Simulation summary

| formula | system | theory | remark | DOS near E_F (about ±0.4 eV) [states/eV per atom] |
|---|---|---|---|---|
| pyrite-type OsS2 | Cl_S, 1 in 32 | PW91 | doubtful: the average over energy may be far from the value at the Fermi level itself, and can even change the other way | 0.056 |
| CaF2-type CoSi2 | Ge_Si, 25% Ge | PBE | - | 0.407 |